DFT results

Q: What does HSE06 give for Ni on Si's site in 4H-SiC (space group P63mc) (in its lowest form at each charge) (remark: not checked against measurements)?
A: The change in defect formation energy at -1.5% volumetric strain under hydrostatic deformation, charge state 0 is 40 meV, the change in defect formation energy at +1.5% volumetric strain under hydrostatic deformation, charge state 0 is -41 meV, the formation enthalpy change of the defect in charge state 0 with -2% equibiaxial strain in the (001) plane is -3 meV, the E_form(ε = -1%) − E_form(ε = 0), uniaxial σ ∥ [100], q = 0, lowest-energy orientation is -51 meV and the E_form(ε = +1%) − E_form(ε = 0), uniaxial σ ∥ [100], q = 0, lowest-energy orientation is -53 meV.

Q: What does HSE06 give for the point defect Cd_Al in corundum (Al2O3) (most stable configuration of each charge state) (remark: not checked against measurements)?
A: The hydrostatic strain-induced shift in formation energy for charge state q = -1 at ΔV/V = -1.5%, with E_F at the valence band maximum is 301 meV, the hydrostatic strain-induced shift in formation energy for charge state q = -1 at ΔV/V = +1.5%, with E_F at the valence band maximum is -294 meV, the E_form(ε_biax = -2%) − E_form(ε_biax = 0), (001) plane, q = -1, E_F = E_V is 689 meV, the E_form(ε_biax = +2%) − E_form(ε_biax = 0), (001) plane, q = -1, E_F = E_V is -874 meV, the formation energy at -1% strain under [100] uniaxial stress relative to the unstrained crystal, charge state -1, energetically most favourable orientation, Fermi level at the valence band maximum is 116 meV and the formation energy at +1% strain under [100] uniaxial stress relative to the unstrained crystal, charge state -1, energetically most favourable orientation, Fermi level at the valence band maximum is -158 meV.

Task: estimate the HSE06 result for C on N's site next to Ti on Al's site in wurtzite AlN (space group P63mc) (in its lowest form at each charge) (remark: not checked against measurements).
Answer: hydrostatic strain-induced shift in formation energy for charge state q = -1 at ΔV/V = -1.5%, with E_F at the valence band maximum 174 meV, hydrostatic strain-induced shift in formation energy for charge state q = -1 at ΔV/V = +1.5%, with E_F at the valence band maximum -172 meV, E_form(ε_biax = -2%) − E_form(ε_biax = 0), (001) plane, q = -1, E_F = E_V 587 meV, E_form(ε_biax = +2%) − E_form(ε_biax = 0), (001) plane, q = -1, E_F = E_V -635 meV, formation energy at -1% strain under [100] uniaxial stress relative to the unstrained crystal, charge state -1, energetically most favourable orientation, Fermi level at the valence band maximum 102 meV and formation energy at +1% strain under [100] uniaxial stress relative to the unstrained crystal, charge state -1, energetically most favourable orientation, Fermi level at the valence band maximum -130 meV

Task: estimate the HSE06 result for B on Ge's site next to interstitial H in zinc-blende SiGe (space group F-43m) (an ordered alloy, in its lowest form at each charge) (remark: the pair may not be bound; not checked against measurements).
Answer: hydrostatic strain-induced shift in formation energy for charge state q = -2 at ΔV/V = -1.5%, with E_F at the valence band maximum -164 meV, hydrostatic strain-induced shift in formation energy for charge state q = -2 at ΔV/V = +1.5%, with E_F at the valence band maximum 152 meV, change in defect formation energy at -2% biaxial strain in the (001) plane, most favorable orientation, charge state -2, Fermi level at the VBM -500 meV, formation energy at -1% strain under [110] uniaxial stress relative to the unstrained crystal, charge state -2, energetically most favourable orientation, Fermi level at the valence band maximum -216 meV and formation energy at +1% strain under [110] uniaxial stress relative to the unstrained crystal, charge state -2, energetically most favourable orientation, Fermi level at the valence band maximum -32 meV

Q: What does HSE06 give for C_O-C_O in bixbyite In2O3 (most stable configuration of each charge state) (remark: not checked against measurements)?
A: The hydrostatic strain-induced shift in formation energy for charge state q = +4 at ΔV/V = -1.5%, with E_F at the valence band maximum is 356 meV, the hydrostatic strain-induced shift in formation energy for charge state q = +4 at ΔV/V = +1.5%, with E_F at the valence band maximum is -359 meV, the change in defect formation energy at -2% biaxial strain in the (001) plane, most favorable orientation, charge state +4, Fermi level at the VBM is 576 meV, the change in defect formation energy at +2% biaxial strain in the (001) plane, most favorable orientation, charge state +4, Fermi level at the VBM is -437 meV, the formation energy at -1% strain under [110] uniaxial stress relative to the unstrained crystal, charge state +4, energetically most favourable orientation, Fermi level at the valence band maximum is 83 meV and the formation energy at +1% strain under [110] uniaxial stress relative to the unstrained crystal, charge state +4, energetically most favourable orientation, Fermi level at the valence band maximum is -101 meV.

Task: estimate the HSE06 result for N on O's site next to interstitial H in wurtzite ZnO (space group P63mc) (in its lowest form at each charge) (remark: not checked against measurements).
Answer: change in defect formation energy at -1.5% volumetric strain under hydrostatic deformation, charge state 0 40 meV, change in defect formation energy at +1.5% volumetric strain under hydrostatic deformation, charge state 0 -40 meV, formation enthalpy change of the defect in charge state 0 with -2% equibiaxial strain in the (001) plane 0 meV, formation enthalpy change of the defect in charge state 0 with +2% equibiaxial strain in the (001) plane -12 meV, E_form(ε = -1%) − E_form(ε = 0), uniaxial σ ∥ [100], q = 0, lowest-energy orientation -14 meV and E_form(ε = +1%) − E_form(ε = 0), uniaxial σ ∥ [100], q = 0, lowest-energy orientation -28 meV

Q: What does HSE06 give for interstitial Co in monoclinic HfO2 (space group P21/c) (in its lowest form at each charge) (remark: the supercell may bias an open shell's anisotropy; not checked against measurements)?
A: The hydrostatic strain-induced shift in formation energy for charge state q = +2 at ΔV/V = -1.5%, with E_F at the valence band maximum is 99 meV, the hydrostatic strain-induced shift in formation energy for charge state q = +2 at ΔV/V = +1.5%, with E_F at the valence band maximum is -122 meV, the E_form(ε_biax = -2%) − E_form(ε_biax = 0), (001) plane, q = +2, E_F = E_V is 158 meV, the E_form(ε_biax = +2%) − E_form(ε_biax = 0), (001) plane, q = +2, E_F = E_V is -222 meV, the ΔE^f (q = +2, E_F = E_v, σ ∥ [100], ε = -1%) is 18 meV and the ΔE^f (q = +2, E_F = E_v, σ ∥ [100], ε = +1%) is -25 meV.

Q: What does HSE06 give for Vac_O-Si_Hf in HfZrO4 (hafnium zirconium oxide) (space group No. 7) (ordered alloy, ground-state structure in each charge state) (remark: not checked against measurements)?
A: The change in defect formation energy at -1.5% volumetric strain under hydrostatic deformation, charge state 0 is 94 meV, the change in defect formation energy at +1.5% volumetric strain under hydrostatic deformation, charge state 0 is -109 meV, the formation enthalpy change of the defect in charge state 0 with -2% equibiaxial strain in the (001) plane is 29 meV, the formation enthalpy change of the defect in charge state 0 with +2% equibiaxial strain in the (001) plane is -172 meV, the change in defect formation energy at -1% strain under uniaxial stress along [100], charge state 0 is 32 meV and the change in defect formation energy at +1% strain under uniaxial stress along [100], charge state 0 is -46 meV.

Task: estimate the HSE06 result for Sn_In-N_O in InGaZnO4 (indium gallium zinc oxide) (space group No. 10) (cation-ordered structure, lowest-energy configuration for each charge state) (remark: the pair may not be bound; the supercell may bias an open shell's anisotropy; not checked against measurements).
Answer: hydrostatic strain-induced shift in formation energy for charge state q = +1 at ΔV/V = -1.5%, with E_F at the valence band maximum 51 meV, hydrostatic strain-induced shift in formation energy for charge state q = +1 at ΔV/V = +1.5%, with E_F at the valence band maximum -50 meV, E_form(ε_biax = -2%) − E_form(ε_biax = 0), (001) plane, q = +1, E_F = E_V -185 meV, E_form(ε_biax = +2%) − E_form(ε_biax = 0), (001) plane, q = +1, E_F = E_V 212 meV, ΔE^f (q = +1, E_F = E_v, σ ∥ [100], ε = -1%) -17 meV and ΔE^f (q = +1, E_F = E_v, σ ∥ [100], ε = +1%) 19 meV

Q: What does HSE06 give for the point defect Ru_Ga in GaN (gallium nitride) (most stable configuration of each charge state) (remark: not checked against measurements)?
A: The change in defect formation energy at -1.5% volumetric strain under hydrostatic deformation, charge state 0 is 64 meV, the change in defect formation energy at +1.5% volumetric strain under hydrostatic deformation, charge state 0 is -61 meV, the formation enthalpy change of the defect in charge state 0 with -2% equibiaxial strain in the (001) plane is 224 meV, the formation enthalpy change of the defect in charge state 0 with +2% equibiaxial strain in the (001) plane is -233 meV, the E_form(ε = -1%) − E_form(ε = 0), uniaxial σ ∥ [100], q = 0, lowest-energy orientation is 4 meV and the E_form(ε = +1%) − E_form(ε = 0), uniaxial σ ∥ [100], q = 0, lowest-energy orientation is -81 meV.

Task: estimate the HSE06 result for the point defect Si_C in diamond (C) (most stable configuration of each charge state).
Answer: change in defect formation energy at -1.5% volumetric strain under hydrostatic deformation, charge state 0 394 meV, change in defect formation energy at +1.5% volumetric strain under hydrostatic deformation, charge state 0 -385 meV, formation enthalpy change of the defect in charge state 0 with -2% equibiaxial strain in the (001) plane 927 meV, formation enthalpy change of the defect in charge state 0 with +2% equibiaxial strain in the (001) plane -900 meV, change in defect formation energy at -1% strain under uniaxial stress along [110], charge state 0 227 meV and change in defect formation energy at +1% strain under uniaxial stress along [110], charge state 0 -225 meV

Task: estimate the HSE06 result for P_Si-P_Si in beta-Si3N4 (most stable configuration of each charge state) (remark: not checked against measurements).
Answer: hydrostatic strain-induced shift in formation energy for charge state q = -2 at ΔV/V = -1.5%, with E_F at the valence band maximum 80 meV, hydrostatic strain-induced shift in formation energy for charge state q = -2 at ΔV/V = +1.5%, with E_F at the valence band maximum -102 meV, E_form(ε_biax = -2%) − E_form(ε_biax = 0), (001) plane, q = -2, E_F = E_V 57 meV, E_form(ε_biax = +2%) − E_form(ε_biax = 0), (001) plane, q = -2, E_F = E_V -208 meV, formation energy at -1% strain under [100] uniaxial stress relative to the unstrained crystal, charge state -2, energetically most favourable orientation, Fermi level at the valence band maximum -29 meV and formation energy at +1% strain under [100] uniaxial stress relative to the unstrained crystal, charge state -2, energetically most favourable orientation, Fermi level at the valence band maximum -48 meV